Task: estimate the WC result for ZrTi5O6 (space group P-6) (remark: doubtful: it includes the strain energy of another functional's geometry).
Answer: energy relative to the composition-weighted average of TiO and ZrO in their P-62m forms 21.88 meV atom⁻¹